Simulation summary

formula	space group	system	method	remark	isotropic ⁶⁹Ga hyperfine coupling a [MHz]	axial ⁶⁹Ga hyperfine coupling b (A∥ = a + 2b) [MHz]
wurtzite GaN	P63mc	Fe on Ga's site next to interstitial F, charge -1, spin 5/2, about Cs symmetry, nucleus: Ga with 4 N at 1.90 to 1.96 Å, 3.2 Å from the atom with the most spin, mean of 2 alike	r²SCAN on HSE06 geometries	the isotropic part lacks core polarization; in a test radical the isotropic part was over 25% off the all-electron value	4.92	0.81
beta-gallium sesquioxide	-	Rh-for-Ga substitution, charge +1, spin 1/2, on the Ga site with 6 O at a mean 2.00 Å, about Cs symmetry, nucleus: Ga with 6 O at 1.92 to 2.13 Å, 3.12 Å from the atom with the most spin, mean of 2 alike	DD-PBE0 on HSE06 geometries	the isotropic part lacks core polarization	12.1	1.10
gallium monophosphide	-	Ga antisite on the P site, charge -1, spin 1/2, about Cs symmetry, nucleus: Ga with 3 P at 2.35 to 2.37 Å and 1 Ga at 2.52 Å, 2.52 Å from the atom with the most spin	PBEsol on HSE06 geometries	the isotropic part lacks core polarization	503	61.6
zinc-blende GaAs	F-43m	C on As's site next to a vacancy of As, charge +1, spin 1/2, about Cs symmetry, nucleus: Ga with 1 C at 1.98 Å and 2 As at 2.46 Å, 4.74 Å from the atom with the most spin	HSE	this charge is never the stable one; the isotropic part lacks core polarization	26.6	3.47
indium gallium zinc oxide	P2/m, no. 10	Mn-for-Ga substitution, Ga and Zn ordered in rows, charge -1, spin 5/2, about Cs symmetry, nucleus: Ga with 5 O at 1.84 to 2.22 Å, 3.33 Å from the atom with the most spin, mean of 2 alike	DD-PBE0 on HSE06 geometries	the isotropic part lacks core polarization	8.87	0.51